## B$_2$O$_3$-Na$_2$O glass (35 mol% Na$_2$O, balance B$_2$O$_3$)
r²SCAN+rVV10 results
remark: a learned potential made the glass
c$_v$ (harmonic, 100 K): 0.412 J g⁻¹ K⁻¹
c$_v$ (harmonic, 150 K): 0.583 J g⁻¹ K⁻¹
c$_v$ (harmonic, 200 K): 0.722 J g⁻¹ K⁻¹
c$_v$ (harmonic, 250 K): 0.839 J g⁻¹ K⁻¹
c$_v$ (harmonic, 300 K): 0.940 J g⁻¹ K⁻¹
c$_v$ (harmonic, 400 K): 1.10 J g⁻¹ K⁻¹